Relaxed structures from a DFT study of the aqueous equilibrium [Hf(OH)2(H2O)6]²⁺ + C6H5NO2 ⇌ [Hf(C6H4NO2)(OH)(H2O)5]²⁺ + 2 H2O; ligand, in any protonation state: picolinate

They can include metastable forms and fragments. Learned potentials proposed many of the starting structures.

A dissolved species (6 C, 15 H, 1 Hf, 1 N and 8 O atoms, charge +2, singlet), relaxed in B3LYP-D4 in a continuum of water:
31
pbc="F F F"
Hf 0.004 0.869 -0.643
N 0.338 -0.982 0.871
C 1.257 -1.951 0.765
C 1.394 -2.952 1.729
C 0.55 -2.947 2.839
C -0.407 -1.935 2.949
C -0.477 -0.975 1.945
C -1.461 0.159 1.98
O -1.345 0.98 0.981
O -2.287 0.281 2.881
H 1.897 -1.924 -0.115
H 2.158 -3.72 1.598
H 0.635 -3.716 3.609
H -1.091 -1.88 3.796
O -1.152 -0.927 -1.47
O -2.068 1.508 -1.541
O 1.483 -0.432 -1.78
O 0.359 1.82 -2.689
O 1.764 1.382 0.129
O -0.225 3.12 -0.21
H -0.788 -1.816 -1.615
H -1.815 -0.762 -2.159
H -2.761 1.634 -0.87
H -2.167 2.236 -2.175
H 2.399 -0.118 -1.861
H 1.25 -0.874 -2.613
H 0.065 2.732 -2.856
H 1.234 1.73 -3.1
H 1.927 2.214 0.594
H -1.095 3.532 -0.344
H 0.424 3.712 -0.625

A dissolved species (6 C, 13 H, 1 Hf, 1 N and 7 O atoms, charge +2, singlet), relaxed in B3LYP-D4 in a continuum of water:
28
pbc="F F F"
Hf 0.799 -0.395 -0.801
N -0.733 0.777 0.559
C -0.456 1.859 1.303
C -1.444 2.528 2.027
C -2.756 2.059 1.979
C -3.045 0.939 1.195
C -2.008 0.335 0.495
C -2.217 -0.835 -0.425
O -1.139 -1.186 -1.066
O -3.307 -1.379 -0.556
H 0.58 2.196 1.319
H -1.174 3.406 2.616
H -3.548 2.561 2.539
H -4.056 0.54 1.111
O 1.986 0.241 0.978
O 3.006 -0.727 -1.279
O 1.063 -2.327 0.343
O 0.818 -1.701 -2.633
O 0.913 1.188 -1.873
H 1.741 0.006 1.889
H 2.951 0.139 0.904
H 3.383 -1.621 -1.21
H 3.344 -0.343 -2.106
H 0.675 -3.16 0.027
H 1.873 -2.552 0.831
H 0.062 -2.299 -2.763
H 1.617 -2.169 -2.929
H 1.074 1.921 -2.475

A dissolved species (6 C, 13 H, 1 Hf, 1 N and 7 O atoms, charge +2, singlet), relaxed in B3LYP-D4 in a continuum of water:
28
pbc="F F F"
Hf -1.167 2.256 0.813
N 2.214 -2.167 -0.12
C 2.641 -3.209 -0.846
C 2.047 -3.472 -2.077
C 1.021 -2.639 -2.524
C 0.603 -1.558 -1.736
C 1.224 -1.337 -0.517
C 0.878 -0.221 0.434
O -0.047 0.568 0.05
O 1.505 -0.146 1.502
H 3.449 -3.805 -0.419
H 2.394 -4.319 -2.669
H 0.541 -2.826 -3.486
H -0.196 -0.89 -2.057
O 0.338 2.038 2.406
O -2.627 2.022 -0.841
O -0.25 3.619 -0.269
O -2.353 0.491 1.614
O -2.232 3.387 2.002
H 2.649 -1.97 0.789
H 0.9 1.217 2.294
H 0.094 2.13 3.341
H -2.443 2.342 -1.74
H -3.22 1.255 -0.914
H 0.281 3.585 -1.075
H -2.324 -0.391 1.207
H -3.246 0.61 1.977
H -2.672 3.43 2.86

A dissolved species (6 C, 15 H, 1 Hf, 1 N and 8 O atoms, charge +2, singlet), relaxed in B3LYP-D4 in a continuum of water:
31
pbc="F F F"
Hf -1.584 0.668 0.227
N 1.633 -1.617 -0.154
C 2.245 -2.656 -0.739
C 3.589 -2.907 -0.482
C 4.284 -2.049 0.372
C 3.624 -0.959 0.952
C 2.277 -0.768 0.678
C 1.455 0.36 1.255
O 0.191 0.134 1.285
O 1.998 1.399 1.632
H 1.636 -3.265 -1.408
H 4.077 -3.761 -0.953
H 5.341 -2.222 0.586
H 4.138 -0.267 1.618
O -1.409 1.708 -1.801
O -2.503 0.001 1.853
O -3.482 -0.118 -0.813
O -0.878 -0.932 -0.835
O -3.111 2.382 0.425
O -0.444 2.591 0.629
H 0.612 -1.418 -0.404
H -1.536 2.669 -1.868
H -1.855 1.316 -2.57
H -3.459 -0.042 1.993
H -3.431 -0.382 -1.747
H -4.303 0.393 -0.721
H -1.239 -1.238 -1.679
H -3.856 2.235 1.032
H -3.482 2.79 -0.375
H 0.386 2.547 1.147
H -0.913 3.407 0.866

A dissolved species with 12 outer waters (6 C, 39 H, 1 Hf, 1 N and 20 O atoms, charge +2, singlet), relaxed in B3LYP-D4 in a continuum of water:
67
pbc="F F F"
Hf 0.28 -0.266 0.331
N 1.004 -2.304 1.495
C 1.611 -3.366 0.953
C 2.007 -4.467 1.716
C 1.761 -4.467 3.088
C 1.13 -3.357 3.655
C 0.773 -2.301 2.822
C 0.11 -1.057 3.334
O -0.099 -0.157 2.439
O -0.197 -0.933 4.527
H 1.781 -3.332 -0.122
H 2.5 -5.309 1.227
H 2.057 -5.314 3.709
H 0.916 -3.3 4.722
O -1.335 -1.778 0.134
O -1.727 0.771 0.479
O 0.961 -1.598 -1.329
O -0.098 0.85 -1.624
O 2.326 -0.07 0.356
O 0.725 1.924 0.878
H -1.197 -2.726 -0.138
H -2.218 -1.513 -0.248
H -2.329 0.695 1.274
H -1.899 1.625 0.018
H 1.846 -1.44 -1.731
H 0.377 -2.029 -2.009
H -0.556 1.726 -1.526
H 0.712 1.011 -2.187
H 2.707 0.685 0.823
H -0.041 2.492 1.049
H 1.317 2.427 0.235
O -1.654 2.961 -1.081
H -2.362 3.243 -1.68
H -1.332 3.775 -0.607
O 3.453 -0.709 -1.924
H 4.306 -1.169 -1.927
H 3.254 -0.445 -0.98
O -0.661 -2.761 -3.125
H -0.267 -3.017 -3.973
H -1.244 -1.982 -3.308
O 2.132 1.401 -2.968
H 2.136 1.542 -3.926
H 2.752 0.654 -2.785
O 1.558 5.8 -1.15
H 1.38 6.114 -2.051
H 2.152 6.463 -0.764
O -0.743 5.111 0.24
H 0.088 5.4 -0.203
H -0.483 4.889 1.147
O -3.653 -1.269 -1.094
H -3.237 -0.892 -1.905
H -4.163 -0.541 -0.708
O 2.35 3.145 -0.784
H 2.312 2.656 -1.635
H 2.096 4.071 -0.987
O -1.108 -4.253 -0.857
H -1.027 -3.896 -1.77
H -1.964 -4.707 -0.835
O -2.061 -0.438 -3.161
H -1.365 0.075 -2.69
H -2.295 0.078 -3.947
O -3.354 0.505 2.542
H -2.933 0.745 3.407
H -4.152 1.051 2.484
O -2.094 1.017 4.912
H -1.672 1.89 4.928
H -1.349 0.373 4.821

A dissolved species with 12 outer waters (6 C, 39 H, 1 Hf, 1 N and 20 O atoms, charge +2, singlet), relaxed in B3LYP-D4 in a continuum of water:
67
pbc="F F F"
Hf -0.175 -0.154 0.638
N 0.101 -2.083 2.129
C 0.928 -3.121 1.96
C 0.956 -4.2 2.847
C 0.089 -4.204 3.939
C -0.773 -3.119 4.118
C -0.725 -2.079 3.195
C -1.566 -0.84 3.311
O -1.246 0.08 2.466
O -2.477 -0.723 4.136
H 1.579 -3.085 1.088
H 1.652 -5.022 2.671
H 0.085 -5.037 4.646
H -1.465 -3.065 4.958
O -1.393 -1.87 -0.165
O -2.337 0.563 0.092
O 1.275 -1.456 -0.512
O -0.107 0.636 -1.425
O 1.69 0.256 1.4
O -0.166 2.072 1.013
H -1.003 -2.774 -0.311
H -1.826 -1.647 -1.027
H -2.925 0.737 0.862
H -2.402 1.345 -0.504
H 2.155 -1.07 -0.646
H 0.972 -1.801 -1.407
H -0.704 1.387 -1.67
H 0.792 0.795 -1.851
H 1.702 1.033 1.978
H -1.003 2.58 1.193
H 0.4 2.603 0.393
O -3.912 1.164 2.319
H -4.88 1.122 2.364
H -3.58 0.613 3.056
O 3.742 0.676 -0.215
H 3.026 0.479 0.458
H 4.469 0.06 -0.039
O -0.451 -4.272 -0.946
H 0.224 -4.703 -0.398
H 0.041 -3.887 -1.698
O 2.237 1.124 -2.487
H 2.881 0.89 -1.78
H 2.339 0.446 -3.192
O 3.977 3.39 0.228
H 4.024 2.409 0.124
H 4.1 3.55 1.176
O -2.186 -1.388 -2.727
H -2.346 -0.453 -2.932
H -2.924 -1.871 -3.132
O 0.455 -2.368 -2.852
H 1.04 -1.913 -3.5
H -0.441 -1.983 -2.967
O -2.389 3.425 1.692
H -2.809 3.839 0.923
H -3.01 2.713 1.967
O 1.416 3.455 -0.705
H 1.55 2.879 -1.478
H 2.321 3.552 -0.312
O -0.893 4.898 -1.105
H -1.215 5.236 -0.255
H -0.001 4.525 -0.911
O -1.992 2.517 -1.768
H -2.493 2.597 -2.594
H -1.673 3.43 -1.538
O 2.242 -0.909 -4.418
H 1.948 -0.618 -5.296
H 3.086 -1.363 -4.578

A dissolved species with 12 outer waters (6 C, 37 H, 1 Hf, 1 N and 19 O atoms, charge +2, singlet), relaxed in B3LYP-D4 in a continuum of water:
64
pbc="F F F"
Hf -0.287 0.547 0.226
N -1.594 1.675 1.875
C -1.103 2.372 2.909
C -1.93 3.078 3.784
C -3.31 3.05 3.584
C -3.82 2.326 2.504
C -2.927 1.661 1.672
C -3.358 0.891 0.457
O -2.388 0.388 -0.224
O -4.553 0.781 0.159
H -0.021 2.361 3.038
H -1.486 3.636 4.61
H -3.981 3.588 4.257
H -4.89 2.277 2.297
O 0.876 0.391 2.032
O 1.794 0.193 -0.444
O -0.625 -1.58 0.699
O -0.448 -0.225 -1.894
O -0.045 2.395 -0.492
H 0.747 -0.239 2.801
H 1.761 0.865 2.119
H 2.234 -0.697 -0.351
H 2.228 0.695 -1.184
H -1.226 -2.157 0.138
H 0.046 -2.174 1.133
H -1.339 -0.532 -2.223
H 0.167 -0.974 -2.11
H 0.025 2.579 -1.447
O 3.081 1.793 2.2
H 2.968 2.382 1.407
H 3.889 1.285 2.03
O 5.414 -2.82 -0.624
H 5.599 -3.759 -0.787
H 5.83 -2.357 -1.368
O -5.092 -0.272 -2.307
H -4.921 0.125 -1.416
H -5.355 0.472 -2.87
O 0.388 2.067 -3.311
H 0.011 1.203 -3.04
H 0.021 2.265 -4.186
O -2.686 -1.328 -2.851
H -2.644 -1.626 -3.771
H -3.587 -0.918 -2.724
O 2.519 3.358 0.039
H 2.917 2.94 -0.75
H 1.57 3.101 -0.048
O 1.021 -2.449 -2.458
H 1.4 -2.483 -3.352
H 0.385 -3.183 -2.428
O 2.751 -2.282 -0.299
H 2.259 -2.534 -1.112
H 3.704 -2.486 -0.459
O 0.745 -1.421 3.918
H -0.14 -1.623 4.259
H 0.954 -2.149 3.289
O 2.899 1.749 -2.321
H 3.565 1.394 -2.929
H 2.093 1.924 -2.864
O -2.232 -3.058 -0.775
H -1.825 -3.879 -1.091
H -2.419 -2.525 -1.586
O 1.286 -3.107 1.799
H 1.149 -4.066 1.781
H 1.94 -2.904 1.078

A dissolved species with 12 outer waters (6 C, 37 H, 1 Hf, 1 N and 19 O atoms, charge +2, singlet), relaxed in B3LYP-D4 in a continuum of water:
64
pbc="F F F"
Hf -0.754 0.177 -0.058
N -1.903 1.868 1.16
C -1.398 3.065 1.488
C -2.153 4.025 2.163
C -3.472 3.728 2.509
C -4.001 2.485 2.154
C -3.183 1.588 1.475
C -3.654 0.245 0.997
O -2.762 -0.427 0.35
O -4.806 -0.147 1.203
H -0.362 3.255 1.209
H -1.703 4.987 2.411
H -4.084 4.457 3.044
H -5.029 2.208 2.389
O 0.676 0.919 1.384
O 1.135 -0.344 -1.042
O -0.393 -1.688 1.079
O -1.353 -1.21 -1.714
O -0.839 1.645 -1.435
H 0.39 1.051 2.334
H 1.628 0.559 1.43
H 1.595 -1.225 -1.103
H 1.738 0.363 -1.419
H -0.995 -2.487 0.997
H 0.523 -2.03 1.27
H -2.08 -1.896 -1.63
H -0.644 -1.59 -2.254
H -0.668 1.46 -2.37
O 2.098 -2.604 1.443
H 2.271 -3.407 1.956
H 2.314 -2.812 0.499
O -1.997 -3.776 0.881
H -1.51 -4.61 0.795
H -2.452 -3.646 0.014
O 2.708 1.564 -1.953
H 2.823 1.564 -2.934
H 2.215 2.391 -1.721
O -3.228 -3.053 -1.447
H -3.37 -3.659 -2.189
H -4.13 -2.74 -1.156
O -0.027 1.213 3.936
H -0.807 1.779 4.056
H -0.282 0.358 4.317
O 3.057 -0.027 1.708
H 3.681 0.164 0.969
H 2.875 -0.992 1.67
O 4.984 -1.809 -1.78
H 4.984 -0.951 -1.287
H 5.681 -2.341 -1.368
O 2.495 -2.638 -1.216
H 2.197 -3.321 -1.835
H 3.433 -2.409 -1.468
O 1.058 3.629 -1.286
H 0.304 2.991 -1.226
H 1.183 3.968 -0.387
O -5.583 -2.147 -0.535
H -5.33 -1.472 0.14
H -6.07 -2.827 -0.044
O 4.683 0.561 -0.443
H 4.033 1.045 -1.019
H 5.432 1.162 -0.313
O 3.078 1.534 -4.672
H 3.504 0.712 -4.963
H 2.245 1.565 -5.169
